Computed values

At the r²SCAN level, Au3 La1 Y1 in Cmcm, orthorhombic shows a B_0 of 84 GPa.

At the r²SCAN level, Ba2 Cd1 O6 U1 in Fm-3m, cubic shows an elastic stiffness C11 of 188 GPa, an elastic stiffness C12 of 78.0 GPa and an elastic stiffness C44 of 45.9 GPa.

At the r²SCAN+rVV10 level, Bi5 In4 Sn2 in C2/m, monoclinic shows a Fermi-level DOS including spin-orbit effects of 0.42 per eV per atom.

According to r²SCAN, Co1 Ge2 Zr1 in P4/nmm, tetragonal has a volume scaling exponent of the magnetic moment of 7.08 and a modulus of hydrostatic compression of 117 GPa.

According to r²SCAN, Ac2 Ca3 N6 Pu1 in C2/m, monoclinic has a calculated smallest direct gap of 0.84 eV and a calculated band gap with SOC of 0.57 eV.

At the r²SCAN+rVV10 level, C12H13N3O5 in P-1, triclinic shows a nearest-neighbour H–O distance of 1.02 Å, a nearest-neighbour H–N distance of 1.04 Å, a nearest-neighbour C–H distance of 1.08 Å, a nearest-neighbour C–O distance of 1.23 Å, a nearest-neighbour O–N distance of 1.23 Å and a nearest-neighbour C–N distance of 1.34 Å.

At the r²SCAN level, Ba1 Pt2 Zn1 in R-3m, rhombohedral shows an imaginary dielectric function ε_2 (interband only) at 0.5 eV of 25, an imaginary dielectric function ε_2 (interband only) at 0.75 eV of 12, an imaginary dielectric function ε_2 (interband only) at 1 eV of 9.6, an imaginary dielectric function ε_2 (interband only) at 1.25 eV of 15, an imaginary dielectric function ε_2 (interband only) at 1.5 eV of 14 and an imaginary dielectric function ε_2 (interband only) at 2 eV of 8.1.

At the r²SCAN level, Hg-1201 in P4/mmm, tetragonal shows an elastic stiffness C11 of 143 GPa, an elastic stiffness C12 of 55.9 GPa, an elastic stiffness C13 of 38.9 GPa, an elastic stiffness C33 of 108 GPa, an elastic stiffness C44 of 11.0 GPa and an elastic stiffness C66 of 46.6 GPa.

According to r²SCAN, Co1 Fe2 in Cmmm, orthorhombic has a local magnetic moment on Co of 1.91 μB.

At the r²SCAN level, F12 Hg1 Rb6 in R-3, rhombohedral shows a local magnetic moment on Hg of -0.29 μB.

According to r²SCAN, Ge1 La2 Pd4 Zn3 in P-4m2, tetragonal has a hyperbolic bandwidth of 0.00 eV and an average interband contribution to Im(ε) in the 800–2500 nm range of 42.

At the r²SCAN+rVV10 shifted to the HSE06 gap level, C22H22N4NiO4 in P-1, triclinic shows a long-wavelength refractive index of 1.72, an electronic dielectric constant of 2.98, a real refractive index (589 nm) of 1.77, a long-wavelength Δn of 0.169, a birefringence Δn at 589 nm of 0.188 and a reciprocal dispersive power of 20.